1. ordered Mg0.5Zn0.5Se (space group R3m), +1.5% (0001) biaxial strain: r2SCAN meta-GGA volume 24.9 Å³/atom
2. BaSrGa2Si2 (space group Pmm2): PET-OMAD-S (machine-learned potential) volume 24.6 Å³/atom
3. Nb3WS8 (space group C2/m): HSE06+D3(BJ) volume 17.3 Å³/atom
4. Rb2Pt (space group Fm-3m): MACE-MPA-0+D3(BJ) (machine-learned potential) volume 41.8 Å³/atom